Calculated properties

crystal & symmetry & case & functional & remark & result \\
\hline
beta-zinc diphosphide & - & Bi-for-P substitution (BiP) (site 1 of 4), substitution level 1/32 & LDA & doubtful: it includes the strain energy of another functional's geometry & energy of substitution 1.86 eV \\
CoNi$_{3}$Cu$_{3}$ & #160 & - & SevenNet-0 (machine-learned potential) & - & c$_{44}$ 38.18 GPa; Voigt-Reuss-Hill Poisson ratio ν$_{VRH}$ 0.369; polycrystalline P-wave velocity 5.263 km s⁻¹; transverse sound velocity v$_{t}$ of the polycrystalline aggregate 2.399 km s⁻¹; Debye temperature from elastic constants 359.9 K \\
CaYRh$_{2}$(110) slab & #123 & film 7.1 angstroms in thickness & HSE03 & - & computed electronic band gap 0.00 eV \\
La$_{3}$Co$_{3}$Sb & #176 & - & HSE06 & - & computed electronic band gap 0.00 eV \\